DFT results

[TASK] B on C's site with added H near the interface of SiO2 on the polar faces of 4H-SiC, 1.3 Å into the 4H-SiC from interface 1, the Si face, (0001), of 4H-SiC against SiO2 (remark: one site in one model; one charge is only metastable; includes a wider rearrangement of the stack; its depth differs with its charge; the same calculation in HSE06 missed its lab check): E_t − E_v (+2/+1), 4H-SiC = -2.20 eV